Simulation summary

compound; space group; theory; result
Ca3Pd8Cu; R3m; r²SCAN; "Pd 4d orbital occupancy per atom 9.5; band center ε_4d − EF of occupied Pd states -2.73 eV; Cu 3d orbital occupancy per atom 9.9; band center ε_3d − EF of occupied Cu states -1.97 eV"
Y2RhAuGa4; Amm2; r²SCAN; "Ga 4s orbital occupancy per atom 1.1; band center ε_4s − EF of occupied Ga states -6.74 eV; Ga 4p orbital occupancy per atom 2.3; band center ε_4p − EF of occupied Ga states -3.04 eV"
Cs2Co(SO4)2·6H2O Tutton's salt; -; r²SCAN+U; "S 3p orbital occupancy per atom 1.2; S 3p-band center vs. VBM (occupied states) -6.20 eV; O 2p orbital occupancy per atom 5.0; O 2p-band center vs. VBM (occupied states) -3.63 eV"
AgAu5Al2; Immm; r²SCAN; "Ag 4d orbital occupancy per atom 9.8; band center ε_4d − EF of occupied Ag states -4.65 eV; Au 5d orbital occupancy per atom 9.7; band center ε_5d − EF of occupied Au states -5.10 eV; Al 3p orbital occupancy per atom 2.4; band center ε_3p − EF of occupied Al states -4.43 eV"
C13H17FO3S; P21; r²SCAN+rVV10; "S 3p orbital occupancy per atom 1.4; S 3p-band center vs. VBM (occupied states) -6.64 eV; F 2p orbital occupancy per atom 5.3; F 2p-band center vs. VBM (occupied states) -4.08 eV"
Li2NpPuF8; I-4; r²SCAN+U; "Np 6d orbital occupancy per atom 0.9; Np 6d-band center vs. VBM (occupied states) -6.54 eV; Np 5f orbital occupancy per atom 4.2; Np 5f-band center vs. VBM (occupied states) -0.12 eV; Pu 6d orbital occupancy per atom 0.9; Pu 6d-band center vs. VBM (occupied states) -6.55 eV"
KCu3P3O8F6; C2/c; r²SCAN+U; "O 2p orbital occupancy per atom 5.1; O 2p-band center vs. VBM (occupied states) -3.17 eV; F 2p orbital occupancy per atom 5.6; F 2p-band center vs. VBM (occupied states) -4.70 eV"
ScCuGa; P6_3/mmc; r²SCAN; "Ga 4p orbital occupancy per atom 2.8; band center ε_4p − EF of occupied Ga states -2.49 eV"
NbCoGa5; P4/mmm; r²SCAN; "Ga 4p orbital occupancy per atom 2.1; band center ε_4p − EF of occupied Ga states -4.63 eV"
Ra2CaC6O6N6; R-3; r²SCAN; "C 2p orbital occupancy per atom 1.8; C 2p-band center vs. VBM (occupied states) -5.82 eV; O 2p orbital occupancy per atom 4.9; O 2p-band center vs. VBM (occupied states) -2.61 eV; N 2p orbital occupancy per atom 3.9; N 2p-band center vs. VBM (occupied states) -2.89 eV"
Y3FeIn2Al3; P-62m; r²SCAN; "Y 4d orbital occupancy per atom 2.1; band center ε_4d − EF of occupied Y states -1.99 eV; Fe 3d orbital occupancy per atom 6.7; band center ε_3d − EF of occupied Fe states -2.35 eV; In 5s orbital occupancy per atom 1.0; band center ε_5s − EF of occupied In states -6.07 eV"
Ti4TaIn; C2/m; r²SCAN; "In 5p orbital occupancy per atom 2.7; band center ε_5p − EF of occupied In states -2.43 eV"
V5Mn6Al; Immm; r²SCAN; "V 3d orbital occupancy per atom 3.9; band center ε_3d − EF of occupied V states -1.92 eV; Mn 3d orbital occupancy per atom 5.8; band center ε_3d − EF of occupied Mn states -2.48 eV; Al 3p orbital occupancy per atom 2.8; band center ε_3p − EF of occupied Al states -3.23 eV"
Ba2La3Cu2CmO10; Amm2; r²SCAN+U; "O 2p orbital occupancy per atom 5.0; O 2p-band center vs. VBM (occupied states) -2.30 eV"
C8H12BrNO3; P1; r²SCAN+rVV10; "C 2p orbital occupancy per atom 2.7; C 2p-band center vs. VBM (occupied states) -5.30 eV; H 1s orbital occupancy per atom 0.7; H 1s-band center vs. VBM (occupied states) -5.31 eV; O 2p orbital occupancy per atom 4.5; O 2p-band center vs. VBM (occupied states) -3.43 eV"
Zr5Ti5Ge6; Amm2; r²SCAN; "Zr 4d orbital occupancy per atom 3.1; band center ε_4d − EF of occupied Zr states -2.00 eV; Ti 3d orbital occupancy per atom 2.9; band center ε_3d − EF of occupied Ti states -1.50 eV; Ge 4s orbital occupancy per atom 1.3; band center ε_4s − EF of occupied Ge states -9.09 eV"
LaAlGe (lanthanum aluminum germanide); P-6m2; r²SCAN; "Ge 4s orbital occupancy per atom 1.2; band center ε_4s − EF of occupied Ge states -9.66 eV; Ge 4p orbital occupancy per atom 3.0; band center ε_4p − EF of occupied Ge states -3.36 eV"
BaBiCoO4; P-1; r²SCAN+U; "Co 3d orbital occupancy per atom 6.9; Co 3d-band center vs. VBM (occupied states) -4.06 eV; O 2p orbital occupancy per atom 5.1; O 2p-band center vs. VBM (occupied states) -2.24 eV"
Hf8Ti2FeSb5; I422; r²SCAN; "Hf 5d orbital occupancy per atom 3.3; band center ε_5d − EF of occupied Hf states -2.02 eV; Ti 3d orbital occupancy per atom 3.0; band center ε_3d − EF of occupied Ti states -1.29 eV; Fe 3d orbital occupancy per atom 6.7; band center ε_3d − EF of occupied Fe states -2.39 eV"
Th2Pt4BeSi3; P-4m2; r²SCAN; "Th 6d orbital occupancy per atom 2.8; band center ε_6d − EF of occupied Th states -2.96 eV; Th 5f orbital occupancy per atom 0.5; band center ε_5f − EF of occupied Th states -2.29 eV; Pt 5d orbital occupancy per atom 8.9; band center ε_5d − EF of occupied Pt states -4.29 eV"
Sc4HfAu5; P4/mmm; r²SCAN; "Sc 3d orbital occupancy per atom 1.9; band center ε_3d − EF of occupied Sc states -2.47 eV; Hf 5d orbital occupancy per atom 3.1; band center ε_5d − EF of occupied Hf states -2.67 eV; Au 5d orbital occupancy per atom 9.6; band center ε_5d − EF of occupied Au states -5.27 eV"
K4CrO4(NO3)2; P2_1/c; r²SCAN; "K 3p orbital occupancy per atom 6.0; K 3p-band center vs. VBM (occupied states) -11.22 eV; Cr 3d orbital occupancy per atom 3.9; Cr 3d-band center vs. VBM (occupied states) -3.36 eV; N 2p orbital occupancy per atom 1.8; N 2p-band center vs. VBM (occupied states) -7.68 eV"
WMoSi4; C2/m; r²SCAN; "W 5d orbital occupancy per atom 5.5; band center ε_5d − EF of occupied W states -3.33 eV; Mo 4d orbital occupancy per atom 5.7; band center ε_4d − EF of occupied Mo states -3.21 eV; Si 3p orbital occupancy per atom 2.7; band center ε_3p − EF of occupied Si states -4.99 eV"
SrCuAgSn2; I-4m2; r²SCAN; "Sn 5p orbital occupancy per atom 3.4; band center ε_5p − EF of occupied Sn states -2.50 eV"
TaRh2Zn; Fm-3m; r²SCAN; "Ta 5d orbital occupancy per atom 3.9; band center ε_5d − EF of occupied Ta states -3.83 eV; Rh 4d orbital occupancy per atom 8.4; band center ε_4d − EF of occupied Rh states -3.59 eV; Zn 3d orbital occupancy per atom 10; band center ε_3d − EF of occupied Zn states -7.75 eV"
Ba3Al; Pnma; r²SCAN; "Ba 5p orbital occupancy per atom 6.0; band center ε_5p − EF of occupied Ba states -14.52 eV; Al 3p orbital occupancy per atom 3.4; band center ε_3p − EF of occupied Al states -0.75 eV"
GaPSe2S2; P1; r²SCAN+rVV10; "S 3p orbital occupancy per atom 4.5; S 3p-band center vs. VBM (occupied states) -2.81 eV"
Cr5Rh6Ge; Immm; r²SCAN; "Cr 3d orbital occupancy per atom 4.9; band center ε_3d − EF of occupied Cr states -2.00 eV; Rh 4d orbital occupancy per atom 8.3; band center ε_4d − EF of occupied Rh states -2.88 eV; Ge 4s orbital occupancy per atom 1.4; band center ε_4s − EF of occupied Ge states -9.51 eV"
SnSi7N10; Pc; r²SCAN; "N 2p orbital occupancy per atom 4.6; N 2p-band center vs. VBM (occupied states) -3.97 eV"
SrPd4Bi; F-43m; r²SCAN; "Pd 4d orbital occupancy per atom 9.4; band center ε_4d − EF of occupied Pd states -2.67 eV; Bi 6s orbital occupancy per atom 1.9; band center ε_6s − EF of occupied Bi states -11.16 eV; Bi 6p orbital occupancy per atom 3.3; band center ε_6p − EF of occupied Bi states -3.42 eV"
Sr2SnGeTe4; P2/m; r²SCAN+rVV10; "Te 5s orbital occupancy per atom 1.8; Te 5s-band center vs. VBM (occupied states) -10.65 eV; Te 5p orbital occupancy per atom 4.8; Te 5p-band center vs. VBM (occupied states) -1.98 eV"
Ni3Cu2Ga8; Cmmm; r²SCAN; "Ni 3d orbital occupancy per atom 8.9; band center ε_3d − EF of occupied Ni states -2.30 eV; Cu 3d orbital occupancy per atom 9.6; band center ε_3d − EF of occupied Cu states -4.15 eV; Ga 4s orbital occupancy per atom 1.1; band center ε_4s − EF of occupied Ga states -6.99 eV"